r²SCAN predicts that Ba₃Sr₂In₂Se₆ (R3̄m, rhombohedral) has an average volume per atom of 34 Å³ per atom.
HSE gives Cu₃HgZn₂GaSiTe₈ (P2, monoclinic) an average volume per atom of 28 Å³ per atom.
r²SCAN predicts that Be₂B₂O₅ (Cmc2₁, orthorhombic) has an average volume per atom of 7 Å³ per atom.
r²SCAN predicts that Na2B3C3 (P63/mcm) has an average volume per atom of 10 Å³ per atom.
r²SCAN gives LiAgH2 (Cmme) (no spin) an average volume per atom of 9 Å³ per atom.
r2SCAN+rVV10 predicts that pyrite-type CdSe₂ (Pa3̄, cubic) has an average volume per atom of 24 Å³ per atom.
r²SCAN gives Cu₃Si₂ (R3̄m, rhombohedral) an average volume per atom of 12 Å³ per atom.
r2SCAN+rVV10 predicts that CuAu-type NaBi has an average volume per atom of 28 Å³ per atom.